Simulation summary

[DFT-PBE] HfMoSi in #62: density of states within about 0.4 eV of the Fermi level = 0.447 states/eV per atom
[DFT-PBE] MnFe₃Ge₈ in #21, under uniaxial strain of +2% in the [010] direction: density of states within about 0.4 eV of the Fermi level = 0.504 states/eV per atom, spin polarisation near the Fermi level = -18.87 %, largest spin moment on one atom = 1.285 μB
[DFT-r2SCAN] TiNb₄VN₆ in #25, 8 GPa: density of states within about 0.4 eV of the Fermi level = 0.494 states/eV per atom
[DFT-PBEsol] Au2CuSn3 in P-3m1: density of states within about 0.4 eV of the Fermi level = 0.343 states/eV per atom
[DFT-PBE] HfMo₅CN₅ in #156: density of states within about 0.4 eV of the Fermi level = 0.416 states/eV per atom
[DFT-r2SCAN] PbSi₇C₄ in #156: density of states within about 0.4 eV of the Fermi level = 0.158 states/eV per atom
[DFT-PBE] Na8InAg3Pb4 in P-6m2: density of states within about 0.4 eV of the Fermi level = 0.407 states/eV per atom
[DFT-r2SCAN] MnCoNi₂ in #47: density of states within about 0.4 eV of the Fermi level = 0.874 states/eV per atom, largest spin moment on one atom = 3.371 μB
[WC] Au₅Pd₃Sn₈ in #164, (0001) biaxial strain, ε = +1.5%: density of states within about 0.4 eV of the Fermi level = 0.403 states/eV per atom
[SCAN] Mg₂NiCd₂Zn in #22, under uniaxial strain of +2% in the [100] direction: density of states within about 0.4 eV of the Fermi level = 0.285 states/eV per atom
[r2SCAN+D3(BJ)] ordered MoReS₀.₅Se₃.₅ in #156, 6 GPa: density of states within about 0.4 eV of the Fermi level = 0.511 states/eV per atom
[DFT-PBE] V₁₂AlSn₃ in #47, (100) biaxial strain, ε = +1.5%: density of states within about 0.4 eV of the Fermi level = 1.262 states/eV per atom, energy relative to the unstrained cell = 2.804 meV/atom, mean in-plane stress, positive in tension = 2.813 GPa
[DFT (LDA)] cubic V₄GaS₈, under uniaxial strain of +2.4% in the [001] direction (remark: doubtful: the average over energy may be far from the value at the Fermi level itself, and can even change the other way): density of states within about 0.4 eV of the Fermi level = 0.507 states/eV per atom, spin polarisation near the Fermi level = -13.80 %
[DFT-PBEsol] Ag₂MnF₄ in #139, same cell size and shape as K₂MnF₄ (remark: doubtful): density of states within about 0.4 eV of the Fermi level = 0.232 states/eV per atom
[DFT-r2SCAN] MoZr2TiSi8 in Amm2, on the lattice of HfZr2TiSi8: density of states within about 0.4 eV of the Fermi level = 0.433 states/eV per atom
[DFT-PBE] Nb₃MoCo₁₂ in #123, (001) biaxial strain, ε = +1%: density of states within about 0.4 eV of the Fermi level = 1.037 states/eV per atom, energy relative to the unstrained cell = 2.690 meV/atom, mean in-plane stress, positive in tension = 3.772 GPa
[DFT-PBE] WSnS₂Te₂ in #44: density of states within about 0.4 eV of the Fermi level = 0.441 states/eV per atom
[optB88-vdW] LaIr₃ in #166 (remark: doubtful: the average over energy may be far from the value at the Fermi level itself, and can even change the other way): density of states within about 0.4 eV of the Fermi level = 0.855 states/eV per atom
[DFT (LDA)] CaCd9Co2 in P6/mmm: density of states within about 0.4 eV of the Fermi level = 0.690 states/eV per atom, spin polarisation near the Fermi level = -32.51 %, largest spin moment on one atom = 0.802 μB
[DFT-r2SCAN] Ga₂NAs in #8: density of states within about 0.4 eV of the Fermi level = 0.054 states/eV per atom
[DFT (LDA)] WSnSe₄ in #31, same cell size and shape as WSnS₄: density of states within about 0.4 eV of the Fermi level = 0.468 states/eV per atom
[DFT-r2SCAN] ordered W₀.₂₅Mo₀.₇₅Si₂ in #12, (001) biaxial strain, ε = -1.6%: density of states within about 0.4 eV of the Fermi level = 0.091 states/eV per atom, energy relative to the unstrained cell = 12.23 meV/atom, mean in-plane stress, positive in tension = -9.239 GPa
[PBE+SOC] Pb₂Si₄C₃Ge₃ in #156: density of states within about 0.4 eV of the Fermi level = 0.118 states/eV per atom
[DFT (LDA)] CaCdO₂ in #51, same cell size and shape as CaPbO₂ (remark: doubtful): density of states within about 0.4 eV of the Fermi level = 0.023 states/eV per atom, highest zone-centre vibration of the computed cell = 328.6 cm⁻¹